First-principles data

AlLa2Pt4Zn3 (P-4m2), neutral La antisite on the Pt site (site 2 of 3), supercell of 30 atoms / DFT (r2SCAN) / mean density of states in a window of roughly ±0.4 eV centred on EF 0.601 states/eV per atom
Ga5Hf2Mo (I4/mmm), neutral vacant Mo site, supercell of 32 atoms / DFT (r2SCAN) / mean density of states in a window of roughly ±0.4 eV centred on EF 0.421 states/eV per atom
AgGa2Se4 (P-42m), In substituting for Ag, 1 in 4 / optB88-vdW / mean density of states in a window of roughly ±0.4 eV centred on EF 0.363 states/eV per atom
Hf2Sb3Zr3 (P6_3/mcm), Hf-site Ta, on 1 of 8 sublattice sites / DFT (r2SCAN) / mean density of states in a window of roughly ±0.4 eV centred on EF 0.778 states/eV per atom
Ni4PdSc5 (P4/mmm), neutral Pd antisite on the Sc site (site 1 of 3), supercell of 40 atoms / EV93 / mean density of states in a window of roughly ±0.4 eV centred on EF 0.688 states/eV per atom
FeAl (Pm-3m), Ir substituting for Fe, 1 in 16 / vdW-DF-C09 / mean density of states in a window of roughly ±0.4 eV centred on EF 1.141 states/eV per atom / spin polarization around the Fermi energy -60.65 % / total spin magnetic moment of the cell 10.5 Bohr magnetons / maximum spin magnetic moment on a single atom 0.763 Bohr magnetons
TiAl3-type InPd3 (I4/mmm), In-site Re, on 1 of 8 sublattice sites / DFT (r2SCAN) / mean density of states in a window of roughly ±0.4 eV centred on EF 0.532 states/eV per atom
CoIrLa (Imma), Co-site Pt, doped with 25% platinum / rSCAN / mean density of states in a window of roughly ±0.4 eV centred on EF 0.908 states/eV per atom
SrZr2Pt2 (I4/mmm), neutral Sr interstitial, 25-atom cell / r²SCAN+D3(BJ)+SOC (remark: doubtful: the average over energy may be far from the value at the Fermi level itself, and can even change the other way) / mean density of states in a window of roughly ±0.4 eV centred on EF 0.557 states/eV per atom
Ca3N6YZr2 (C2/m) / DFT-PBEsol / mean density of states in a window of roughly ±0.4 eV centred on EF 0.566 states/eV per atom / shear modulus (VRH average) 100.2 GPa / Hill-averaged Young's modulus 247.7 GPa / Voigt-Reuss-Hill Poisson ratio ν_VRH 0.235 / polycrystalline longitudinal sound velocity 7.713 km s⁻¹ / polycrystalline transverse sound velocity 4.537 km s⁻¹
Ir4LaMo11 (P1), middle impurity pair / HSE12s (remark: doubtful: the cells may differ in a second way, such as a distortion that only some of them made, so their differences needn't come from the stated change) / mean density of states in a window of roughly ±0.4 eV centred on EF 0.777 states/eV per atom
Ir3Pt3V2 (P-6m2) / MS1 (remark: doubtful: the cells may be in different spin or electronic states, so their differences needn't come from the stated change) / mean density of states in a window of roughly ±0.4 eV centred on EF 0.810 states/eV per atom
Pd13Te3 (Fd-3m), Te-site Cl (site 2 of 2), on 1 of 6 sublattice sites / r²SCAN+SOC / mean density of states in a window of roughly ±0.4 eV centred on EF 0.601 states/eV per atom
copper germanium telluride (Cu2GeTe3) (Imm2), Cu-site Cd, doped with 10% cadmium / r²SCAN-L / mean density of states in a window of roughly ±0.4 eV centred on EF 0.228 states/eV per atom
BaP3Zn3 (Pm-3n) / DFT (r2SCAN) / mean density of states in a window of roughly ±0.4 eV centred on EF 0.173 states/eV per atom
Al5BaPd2 (Immm), neutral H at an interstitial site, supercell of 32 atoms / r²SCAN+SOC / mean density of states in a window of roughly ±0.4 eV centred on EF 0.292 states/eV per atom
Fe3Al2Si (P63/mmc) / hybrid DFT (HSE06) / mean density of states in a window of roughly ±0.4 eV centred on EF 0.321 states/eV per atom / spin polarization around the Fermi energy -19.98 % / maximum spin magnetic moment on a single atom 2.428 Bohr magnetons
VSnS2Se2 (Pm), P substituting for Se (site 1 of 4), 12.5% P / rVV10 / mean density of states in a window of roughly ±0.4 eV centred on EF 0.488 states/eV per atom / spin polarization around the Fermi energy 26.22 % / total spin magnetic moment of the cell 1.732 Bohr magnetons / maximum spin magnetic moment on a single atom 0.776 Bohr magnetons
Co5Ir (P-62m), Co-site Fe (next to 9 Co and 3 Ir), on 1 of 30 sublattice sites / DFT-PBEsol / mean density of states in a window of roughly ±0.4 eV centred on EF 1.269 states/eV per atom / spin polarization around the Fermi energy -7.12 % / total spin magnetic moment of the cell 48.18 Bohr magnetons / maximum spin magnetic moment on a single atom 2.058 Bohr magnetons
Nb3S (C2), Nb-site Ta (4-fold site), on 1 of 24 sublattice sites / HISS / mean density of states in a window of roughly ±0.4 eV centred on EF 0.370 states/eV per atom
Ni4RhTa (F-43m), neutral Ta antisite on the Ni site, supercell of 24 atoms / v2-sregTM / mean density of states in a window of roughly ±0.4 eV centred on EF 0.898 states/eV per atom
RuSiTi (Pnma), Si-site Sb, doped with 12.5% antimony / DFT (r2SCAN) / mean density of states in a window of roughly ±0.4 eV centred on EF 0.461 states/eV per atom
C2InNb4O (P-6m2) / TM / mean density of states in a window of roughly ±0.4 eV centred on EF 0.443 states/eV per atom
Au7Ag5 (C2/m) / DFT (r2SCAN) (remark: doubtful) / mean density of states in a window of roughly ±0.4 eV centred on EF 0.242 states/eV per atom